[r²SCAN] CaNi5Cu7 (space group No. 44): calculated electronic band gap = 0.00 eV
[r²SCAN] Nb6NiRh (space group No. 200): color coordinate L* = 85, CIE 1976 a* coordinate = -1, b* coordinate in CIELAB colour space = -1, chroma in the CIE L*a*b* colour space = 1
[r2SCAN+rVV10] CsRbCdBr4 (space group P21/m): me* (DOS) = 0.42 m_0, Nc at room temperature = 6.8e+18 cm⁻³, energy offset of the second conduction band from the first = 0.91 eV, hole effective mass = 1.2 m_0, m*_DOS,h = 2.6 m_0, NV (300 K) = 1.1e+20 cm⁻³
[r²SCAN] Li4Zn2F9 (space group P-3c1): Zn local moment = 0.15 μB
[r2SCAN+rVV10 shifted to the HSE06 gap] YAgTeS (space group No. 4): calculated absorption onset relative to the band gap = 0.55 eV, direct optical absorption onset E_onset at 10 μm⁻¹ = 2.55 eV, α_dir(589 nm) = 2.5 per μm, limiting efficiency of a 0.5-micrometre-thick solar cell based on the direct absorption spectrum = 20.4 %
[HSE06] Sr3Si8P14 (space group No. 14): calculated min. direct gap = 1.95 eV, calculated electronic band gap Eg with SOC included = 1.56 eV
[r2SCAN+rVV10] KLi2LaI6 (space group R3): mean net atomic charge of K from Bader analysis = 0.83 e, mean net atomic charge of Li from Bader analysis = 0.91 e, mean net atomic charge of La from Bader analysis = 1.90 e, mean net atomic charge of I from Bader analysis = -0.76 e
[r²SCAN] CsHgF4 (space group No. 15): ΔHf = -1.93 eV/atom